| Compound | Symmetry | System | Functional | Remark | Result |
|---|---|---|---|---|---|
| the aqueous cleavage of the Sc-N bond of ScF2(H2O)-NHSc(OH)2(H2O) (a cluster model of ScN) by H2O2 (keeping its O-O bond) | - | 3 further explicit waters, etchant at 1 mol/L, a path on which the metal first binds the new group | PBE0-D3(BJ)/SMD//B3LYP-D4 | this method missed its lab check; the metal has fewer neighbors than in many solids, so may react far more easily than its film; the metal may hold too few waters; ωB97M-V's barriers on metals are below measured ones; forms with a further bridge, which can be much lower, were left out | ΔG‡ at 25 °C (maximum rise in G from the reactants or any prior minimum) 37.0 kJ mol⁻¹; log₁₀(k_TST/s⁻¹) per bond (25 °C, [etchant] = 1 M) 6.3 |
| GaAs (F-43m) with Hg on 6.25% of the Ga sites (1.4×10²¹ cm⁻³) | - | periodic array of neutral dopants, at the undoped r2SCAN lattice, no spin-orbit coupling | HSE06 on r²SCAN geometries | not checked against measurements | free holes per dopant 1; computed forbidden energy gap of the dopant-free host 1.300 eV |
| Aurivillius-phase SrBi2Ta2O9 | Cmc21, no. 36 | Ag_{i}, using elemental reference phases for the atomic chemical potentials | HSE06 hybrid DFT | a lower state may be missing; not checked against measurements | defect formation energy E^f for a mid-gap Fermi level 1.81 eV; thermodynamically stable charge state at EF = E_VBM + Eg/2 1 e; defect formation energy of the +3 charge state for EF at the valence band edge -2.11 eV; defect formation energy of the +1 charge state for EF at the valence band edge -0.07 eV |
| the reaction Ni(tmeda)Cl2* + H* → Ni(tmeda)Cl* + HCl* on Ni/Si-terminated NiSi(111) precovered with 2.6 H per nm² | - | 1.54 nm² cell, tmeda: tetramethylethylenediamine | harmonic transition-state theory on r²SCAN+rVV10//rev-vdW-DF2 | the same calculation in rev-vdW-DF2 missed its lab check on clean surfaces' barriers; an adsorbed state may be short-lived; the layer rearranges into a higher form than its reference, and a lower one may exist; may be too fast, as any rise to the separated fragments isn't counted | log10 of the forward rate constant in s⁻¹ at 200 °C, per site at unit coverages -1.4; log10 of the forward rate constant in s⁻¹ at 300 °C, per site at unit coverages 1.2; log10 of the forward rate constant in s⁻¹ at 400 °C, per site at unit coverages 3.0 |
| bixbyite Sc2O3 | - | Au_{i}, ground-state configuration along the migration path | r2SCAN meta-GGA | a rival form or path lies close; not checked against measurements | relaxation volume for q = +1, EF at the VBM 14.7 Å^3; relaxation volume in charge state +1 with the Fermi level at the conduction band minimum 16.1 Å^3 |
| an O vacancy near the interface of HfSiO4 on Si(001) | - | 0.8 Å into the amorphous HfSiO4 from interface 1, the upper (001) face of Si against HfSiO4, at a site bonded to 2 Si | TASK | one site in one model; one charge is only metastable; a nearby site is lower; a lower state of another sort isn't counted; a lower structure may be missing; the same calculation in HSE06 missed its lab check | trap energy ET − EV for the +2/+1 transition, referenced to the Si valence band -0.32 eV; trap energy ET − EV for the +2/0 transition, referenced to the Si valence band -0.71 eV |
| BH3* → BH2* + H*, Rh(111), 2.5 Me-amd nm⁻² precoverage | - | 1.57 nm² cell, Me-amd: N,N'-dimethylacetamidinate | optB88-vdW//rev-vdW-DF2 | the same calculation in rev-vdW-DF2 missed its lab check on clean surfaces' barriers; any barrier to entering the layer is left out | ETS relative to the gas-phase reactant -2.35 eV |
| tantalum occupying one tungsten site in a single layer of 2H-WSe2 in vacuum with both in-plane lattice constants expanded by 4% | - | - | HSE06 hybrid DFT | such sites, shapes and spins missed their lab check | Ta–Se bond length to the nearest neighbor (q = -1) 2.59 Å; Ta Bader charge, charge state -1 1.69 e |
| ZrSiO4 | I41/amd | Mg on Si's site | r2SCAN meta-GGA | this charge state isn't settled | Bader charge of the Mg atom in charge state +3 1.74 e; Bader charge of the Mg atom in charge state +2 1.74 e; Bader charge of the Mg atom in charge state +1 1.74 e; Bader charge of the Mg atom in charge state -2 1.73 e |
| α-Al2O3 | R-3c | Re on Al's site, net spin 1 μB at charge -3 and 0 μB at charge -4 | HISS | one charge is never the lowest (negative U); an unsure charge correction; such values missed their lab check | relaxation energy in charge state -3, from the equilibrium geometry of charge state -4 1.40 eV; electron–phonon coupling strength (Huang–Rhys factor) in charge state -3, from the geometry of charge state -4 37; effective vibrational energy ħΩ of the charge -3 state along the -3/-4 configuration coordinate 30 meV; relaxation energy in charge state -4, from the equilibrium geometry of charge state -3 1.29 eV; electron–phonon coupling strength (Huang–Rhys factor) in charge state -4, from the geometry of charge state -3 27; effective vibrational energy ħΩ of the charge -4 state along the -3/-4 configuration coordinate 38 meV |
| pristine InAs(110) | - | surface As atom (bonded to H and 3 In; 0.4 Å below the adsorbate-free surface's top heavy atom) beside the adsorbed product of the step H2O → OH* + H* (H2O dissociates at a bond to H), adsorbate coverage of 0.64 per nm² | r²SCAN ΔSCF on r²SCAN+rVV10 geometries | its lab check passed, but had no case like this; the product may have lower forms | arsenic 3d5/2 core-electron binding energy shift (ΔCEBE) from the same level in the substrate 0.61 eV; As 3d5/2 initial-state shift vs. the substrate line 0.18 eV; final-state (screening) contribution to the As 3d5/2 binding energy shift from the substrate line 0.43 eV |
| RuCl4 adsorbed on the Ru(0001) surface precovered with 5.9 × 10^14 Cl atoms/cm² | - | surface cell area 1.02 nm² | rev-vdW-DF2 | this method missed its lab check on clean surfaces; an adsorbed state may be short-lived; it may split as it lands | change in adsorption energy relative to the clean surface (positive = weaker binding) 3.24 eV |
| wet-etch step in which aqueous HF2⁻ breaks the Ge-O bond of the SiGe cluster model GeH(SiH3)2-OH | - | 3 extra explicit H2O, [etchant] = 1 M, associative alternative to the lowest pathway found | r²SCAN-D4/SMD//B3LYP-D4 | this method missed its lab check; rough, as a constrained structure stands in for a saddle | ΔG‡ at 25 °C (maximum rise in G from the reactants or any prior minimum) 46.4 kJ mol⁻¹ |
| initially bare tetragonal SrTiO3(001), TiO2-ended, after replacing 9.9 O per nm² by S | - | reaction O(surface) + 1/2 S2(g) → S(surface) + 1/2 O2(g), 1.21 nm² surface cell | r²SCAN+rVV10 | not checked against measurements; a rebuilt layer, which a real surface needn't reach | integral reaction energy at this coverage, averaged from zero coverage 1.82 eV |
| amorphous In-Ga mixed oxide with a molar In-to-Ga ratio of 2:1 | - | In atom (bonded to 5 O and 1 H; to 6 O without the defect; 2.06 Å from the defect) at an O vacancy holding two H (charge 0; as two H on metals; the missing O was bonded to 1 In and 2 Ga; nearest metals Ga at 1.9 Å, Ga at 2.0 Å, In at 2.5 Å, In at 3.1 Å and In at 3.3 Å) | r2SCAN meta-GGA | such values missed their lab check, which had only other elements; a learned potential made the glass | indium-115 quadrupolar coupling C_Q 102 MHz; EFG asymmetry parameter η 0.41 |
| ferroelectric orthorhombic HfO2 | - | C_{O}, 4-fold Hf-coordinated O site, mean distance 2.18 Å, total magnetic moment 1 μB for q = +5 and 0 μB for q = +4 | HSE06 hybrid DFT | it has rearranged away from the named sites; one charge is never the lowest (negative U); an unsure charge correction; a lower structure may be missing; such values missed their lab check | relaxation energy in charge state +5, from the equilibrium geometry of charge state +4 1.56 eV; electron–phonon coupling strength (Huang–Rhys factor) in charge state +5, from the geometry of charge state +4 35; effective vibrational energy ħΩ of the charge +5 state along the +5/+4 configuration coordinate 40 meV; relaxation energy in charge state +4, from the equilibrium geometry of charge state +5 1.67 eV; electron–phonon coupling strength (Huang–Rhys factor) in charge state +4, from the geometry of charge state +5 35; effective vibrational energy ħΩ of the charge +4 state along the +5/+4 configuration coordinate 44 meV |
| O vacancy occupied by a single H atom in amorphous In-Hf-Zn-O (In:Hf:Zn = 3:1:2) | - | - | r2SCAN meta-GGA | a learned potential made the glass; not checked against measurements | σ_sites of the minimum single-hop barrier for H moving from a metal to a hydroxyl, q = +1 0.28 eV; std. dev. of the lowest single-hop energy barrier over sites, H migration among metal sites, charge state +1 0.50 eV |
| a single Ti adatom on Au(100) | - | - | r²SCAN+rVV10 | this method missed its lab check on metal adatoms; the adatom is metastable, as it's lower once it enters or rearranges the surface; functionals disagree on its spin | E_ads (vs. isolated atom, negative = bound) -4.454 eV |
| wurtzite GaN | - | In_{Ga}–Va_{Ga} pair, M_tot = 2 μ_B at q = -1, M_tot = 1 μ_B at q = -2, metastable state at q = -2 | HSE06 hybrid DFT | - | ΔQ (-1/-2) 1.64 amu^½ Å; maximum atomic displacement between charge states -1 and -2 0.10 Å |
| complex of one oxygen vacancy and 2 hydrogen atoms near the interface of Al2O3 on the cation-terminated In0.5Ga0.5As(001) surface | - | 0.1 Å into In0.5Ga0.5As from interface 1 (cation-terminated top (001) face of In0.5Ga0.5As, in contact with Al2O3) | r2SCAN meta-GGA | one site in one model; the same calculation in HSE06 missed its lab check | thermodynamic charge-state transition energy (+2/0) from the valence band top of In0.5Ga0.5As 0.18 eV |
| the gas-phase ligand exchange AlH(CH3)2 + GeH4 → AlH2(CH3) + GeH3CH3 | - | - | ωB97X-D3(BJ) | - | r_Al–H (new bond in product 1) 1.59 Å; MBO of the newly formed Al–H bond in product 1 0.95; net atomic charge of Al in the first product by Hirshfeld partitioning 0.52 e; Ge-C distance (new bond, second product) 1.95 Å; Mayer bond order between the newly bonded Ge and C atoms in the second product 1.06; Hirshfeld charge at the Ge center of the second product 0.28 e |
| vitreous In2O3 | - | reaction In-O + H2S → In-SH + H-O of one molecule with one In-O bond, at one representative 2.1 Å In–O bond, attacked In coordinated by 5 O, leaving O by 4 In at 99°, 106° and 126° to that bond | r²SCAN on r²SCAN+rVV10 geometries | not checked against measurements; a learned potential made the glass; other bonds change too; the search is unsure in glasses with a metal; includes a lasting rearrangement of the glass | insertion energy of the intact molecule from the gas phase to a site beside the bond in the empty glass 4.16 eV |
| H2O + SiF3-OSiH3 (SiO2 cluster model) in water, fourth transition state of Si-O bond cleavage | - | 2 further explicit waters, in pure water, associative path; at this point: Si-O breaks | ωB97M-V/SMD//B3LYP-D4 | - | Si(central)–O(leaving) Wiberg index 0.22; intrinsic atomic orbital partial charge on the central silicon atom 2.06 e; IAO partial charge of the leaving oxygen atom -0.86 e |
| Ga–P bond oxidation in Ga(OH)2(H2O)-PH2 (GaP cluster model) by aqueous H2O2 | - | reactants plus 4 explicit H2O, etchant conc. 1 M, multistep oxidative route | r²SCAN-D4/SMD//B3LYP-D4 | this method missed its lab check; the metal has fewer neighbors than in many solids, so may react far more easily than its film; the metal may hold too few waters; ωB97M-V's barriers on metals are below measured ones | ΔG‡ at 25 °C (maximum rise in G from the reactants or any prior minimum) 59.3 kJ mol⁻¹; log₁₀(k_TST/s⁻¹) per bond (25 °C, [etchant] = 1 M) 2.4 |